DFT results

Compound, Symmetry, System, Functional, Remark, Result
C10H8N6, "P2_1, #4", -, HSE06+D3, -, calculated lowest direct bandgap 4.971 eV
Zn5Ir6Al, "Immm, #71", -2% axial strain in the [100] direction, r2SCAN+D3(BJ)-ATM, -, mean atomic volume 13.3 Å³ per atom
ZnGaAlS4, "I-4, #82", at 1 GPa, GLLB-SC, -, calculated lowest direct bandgap 4.896 eV
BaAuGa2, "Cmcm, #63", -, SOGGA, -, N(E) within ~0.2 eV of E_F 0.393 states/eV per atom
Zr3Hf5Si8, "Pm, #6", -, mBEEF, doubtful: it includes the strain energy of another functional's geometry, E_form -0.82 eV/atom
CH3Cl, "P2_1/c, #14", -, DFT-LDA, without LO-TO splitting, top zone-centre optical mode 3057 cm^-1
VSi4, "Im-3m, #229", -, r2SCAN meta-GGA, -, K_0 131 GPa
Hf2Mn3Ru, R-3m, -, r2SCAN meta-GGA, -, N(E) within ~0.2 eV of E_F 0.793 states/eV per atom; near-E_F spin polarization -7.16 %; largest single-site spin moment (m_max) 2.780 μ_B